First-principles data

We ran HSE06 on r²SCAN geometries on silicon interstitial at the 30° Shockley partial in cubic Si (Fd-3m, No. 227) (Burgers vector 1/6⟨112⟩, line along ⟨110⟩, glide plane (111), core structure: glide set, with its core atoms paired along the line, one defect per 15.4 Å of line) (remark: the same calculation in r2SCAN missed its lab check) and found that its defect–dislocation binding energy at EF = EV + 0.16 eV, positive for attraction is 0.78 eV and its defect–dislocation binding energy at EF = EV + 1.11 eV, positive for attraction is 1.64 eV.